Simulation summary

Within r²SCAN, PuRu₂Si₂ (plutonium ruthenium silicide) [I4/mmm] is found to have a maximum magnetic moment on an individual atom of 4.84 μ_B, a Js of 0.00 T, an unsigned degree of spin polarisation at EF of 0.0 % and an energy of the lowest non-ferromagnetic order relative to the ferromagnetic state of -5 meV per magnetic atom.
barium indium tantalate (Ba₂InTaO₆) [Fm3̄m] was studied in r²SCAN, where its modulus of elasticity in shear equals 89 GPa and its Young modulus equals 226 GPa.